First-principles data

Formula; System; Functional; Remark; Result
wet-etch step in which aqueous OH⁻ cleaves the Si-Si bond of the Si(OSiH3)(SiH3)2-SiH3 cluster representing the silicon underlying the native oxide; extra explicit waters: 3, etchant: 1 M, mechanism: associative; ωB97M-V/SMD//B3LYP-D4; "this method missed its lab check; in ωB97M-V/SMD it lies below a neighboring minimum, so is no barrier from that side"; "Gibbs energy of the first transition state relative to the separated reactants (Si-O forms and H transfer, 25 °C) 30.5 kJ/mol; Gibbs energy of the third transition state relative to the separated reactants (H transfer, 25 °C) 5.1 kJ/mol"
Si–O bond cleavage in Si(OSiH3)F2-OSiH3 (a cluster model of SiO2) by H2O2 in aqueous solution with the reagent's O–O bond left intact; extra explicit waters: 3, etchant: 1 M, mechanism: associative; ωB97M-V/C-PCM//B3LYP-D4; "this method missed its lab check; in ωB97M-V/SMD it lies below a neighboring minimum, so is no barrier from that side"; Gibbs energy of the first transition state relative to the separated reactants (Si-O forms and H transfer, 25 °C) 57.8 kJ/mol
the aqueous cleavage of the Ge-Ge bond of GeH2(GeH3)-GeH3 (a cluster model of germanium) by OH⁻; 3 further explicit waters, etchant at 1 mol/L, direct path with no adduct; PBE0-D3(BJ)/SMD//B3LYP-D4; "this method missed its lab check; the vibrations don't confirm a saddle"; Gibbs energy of the first transition state relative to the separated reactants (Ge-O forms, Ge-Ge breaks and H transfer, 25 °C) 92.1 kJ/mol
aqueous etch step in which H2O, aided by ethylenediamine (en), breaks the Ge-Si bond of the SiGe model cluster Ge(SiH3)(OH)2-SiH3; extra explicit waters: 3, etchant: 1 M, mechanism: associative; PBE0-D3(BJ)/SMD//B3LYP-D4; "this method missed its lab check; in ωB97M-V/SMD it lies below a neighboring minimum, so is no barrier from that side"; Gibbs energy of the first transition state relative to the separated reactants (Ge-O forms and H transfer, 25 °C) 35.5 kJ/mol
silicon oxidation by aqueous HOCl in the cluster approximation (Si-Si bond of Si(SiH3)F2-SiH3); microsolvated by 3 additional H2O, c(etchant) = 1 mol/L, oxidation in multiple steps; r2SCAN-D4/SMD//B3LYP-D4; "this method missed its lab check; in ωB97M-V/SMD it lies below a neighboring minimum, so is no barrier from that side"; Gibbs energy of the first transition state relative to the separated reactants (Si-O forms and H transfer, 25 °C) 23.9 kJ/mol
HF-promoted aqueous Si–Br hydrolysis in Si(SiH3)3–Br (a model cluster for Si after halogen etching); extra explicit waters: 3, etchant: 1 M, mechanism: associative; r2SCAN-D4/SMD//B3LYP-D4; "this method missed its lab check; no saddle was found, so a constrained structure stands in for it"; Gibbs energy of the first transition state relative to the separated reactants (Si-O forms, 25 °C) 43.7 kJ/mol
the aqueous cleavage of the Si-O bond of Si(OSiH3)3-OSiH3 (a cluster model of SiO2) by F⁻; 3 further explicit waters, etchant at 1 mol/L, associative path; PBE0-D3(BJ)/SMD//B3LYP-D4; "this method missed its lab check; in ωB97M-V/SMD it lies below a neighboring minimum, so is no barrier from that side"; Gibbs energy of the first transition state relative to the separated reactants (Si-F forms, 25 °C) 57.9 kJ/mol
the aqueous cleavage of the Si-Si bond of Si(OH)-Si under the dimer of a nine-atom cage cut from Si(100) and capped with H (a cluster model of silicon) by HF; 3 further explicit waters, etchant at 1 mol/L, associative path; r2SCAN-D4/SMD//B3LYP-D4; "this method missed its lab check; in ωB97M-V/SMD it lies below a neighboring minimum, so is no barrier from that side"; Gibbs energy of the first transition state relative to the separated reactants (Si-F forms and 2 H transfers, 25 °C) 46.0 kJ/mol
Si–O bond scission by water in the aqueous phase for silicon oxynitride modeled as the Si(NHSiH3)2(OH)-OSiH3 cluster; extra explicit H2O: 3, medium: pure water, mechanism: associative; PBE0-D3(BJ)/SMD//B3LYP-D4; "this method missed its lab check; in ωB97M-V/SMD it lies below a neighboring minimum, so is no barrier from that side"; "Gibbs energy of the first transition state relative to the separated reactants (Si-O forms and 2 H transfers, 25 °C) 75.8 kJ/mol; Gibbs energy of the second transition state relative to the separated reactants (Si-O breaks and H transfer, 25 °C) 81.9 kJ/mol"
the aqueous oxidation of the Si-C bond of Si(OSiH3)3-CH3 (a cluster model of a low-k organosilicate) by peracetic acid; 3 further explicit waters, etchant at 1 mol/L, multistep oxidation; LC-ωPBE-D3(BJ)/SMD//B3LYP-D4; "this method missed its lab check; in ωB97M-V/SMD it lies below a neighboring minimum, so is no barrier from that side"; Gibbs energy of the first transition state relative to the separated reactants (Si-O forms and 3 H transfers, 25 °C) 93.1 kJ/mol
the aqueous cleavage of the Si-N bond of Si(NH2)2-NH in the ring Si(NH2)2NH(SiH2NH)2 (a cluster model of silicon nitride) by F⁻; 3 further explicit waters, etchant at 1 mol/L, associative path; PBE0-D3(BJ)/SMD//B3LYP-D4; "this method missed its lab check; in ωB97M-V/SMD it lies below a neighboring minimum, so is no barrier from that side"; Gibbs energy of the first transition state relative to the separated reactants (Si-F forms, 25 °C) 54.7 kJ/mol
the aqueous cleavage of the Sb-O bond of Sb(OH)2-OSb(OH)2 (a cluster model of the native oxide of a III-V compound of Sb) by HCl; 3 further explicit waters, etchant at 1 mol/L, its parts already together, associative path; LC-ωPBE-D3(BJ)/SMD//B3LYP-D4; "this method missed its lab check; in ωB97M-V/SMD it lies below a neighboring minimum, so is no barrier from that side"; Gibbs energy of the first transition state relative to the separated reactants (Sb-Cl forms and H transfer, 25 °C) 6.5 kJ/mol
aqueous cleavage of the Ge-Si bond of Ge(OSiH3)2(SiH3)-SiH3 (a cluster model of SiGe under its native oxide) by HF; extra explicit waters: 3, etchant: 1 M, mechanism: associative; r2SCAN-D4/SMD//B3LYP-D4; "this method missed its lab check; in ωB97M-V/SMD it lies below a neighboring minimum, so is no barrier from that side"; Gibbs energy of the first transition state relative to the separated reactants (Ge-F forms and 2 H transfers, 25 °C) 34.3 kJ/mol
the aqueous cleavage of the Ge-O bond of GeH2(GeH3)-OH (a cluster model of germanium) by HF2⁻; 3 further explicit waters, etchant at 1 mol/L, associative path; LC-ωPBE-D3(BJ)/SMD//B3LYP-D4; "this method missed its lab check; no saddle was found, so a constrained structure stands in for it"; "Gibbs energy of the first transition state relative to the separated reactants (Ge-F forms and H transfer, 25 °C) 55.7 kJ/mol; Gibbs energy of the second transition state relative to the separated reactants (Ge-O breaks, 25 °C) 32.0 kJ/mol"
Si–O bond cleavage in Si(OSiH3)F2-OSiH3 (a cluster model of SiO2) by H2PO4⁻ in aqueous solution; extra explicit waters: 3, etchant: 1 M, mechanism: associative; LC-ωPBE-D3(BJ)/SMD//B3LYP-D4; "this method missed its lab check; in ωB97M-V/SMD it lies below a neighboring minimum, so is no barrier from that side"; "Gibbs energy of the first transition state relative to the separated reactants (Si-O forms, 25 °C) 20.7 kJ/mol; Gibbs energy of the third transition state relative to the separated reactants (H transfer, 25 °C) 29.2 kJ/mol; Gibbs energy of the fourth transition state relative to the separated reactants (H transfer, 25 °C) 25.5 kJ/mol"
reaction of aqueous OH⁻ with SiH2(SiH3)-F (a cluster model of Si after halogen etching) that breaks the Si-F bond; extra explicit waters: 3, etchant: 1 M, mechanism: associative; ωB97M-V/C-PCM//B3LYP-D4; "this method missed its lab check; no saddle was found, so a constrained structure stands in for it; in ωB97M-V/SMD it lies below a neighboring minimum, so is no barrier from that side"; Gibbs energy of the first transition state relative to the separated reactants (Si-O forms and H transfer, 25 °C) 36.7 kJ/mol